Calculations on Cu3Nb2O8 (P-1) with r2SCAN meta-GGA yield a ΔE_hull of 28 meV atom⁻¹, a crystal binding energy relative to isolated atoms of 5.52 eV atom⁻¹ and a density ρ of 5.59 g/cm3.